Computed values

1. Cl-exchanged OH,H-co-terminated Ge(100)-(2×1) (one OH and one H per dimer, every OH on the same side of the row) with 1.6 OH per nm² converted to Cl, surface area of 1.28 nm² per cell: r2SCAN+rVV10 no. of broken back bonds (whole cell) 0
2. GaN(0001) with a mixed termination of 75% Ga–NH2 and 25% Ga–NH3, after Cl replaces 5.7 × 10¹⁴ NH2 per cm², surface area of 1.05 nm² per cell: r2SCAN+rVV10 (remark: the polar slab has an unscreened field) no. of broken back bonds (whole cell) 0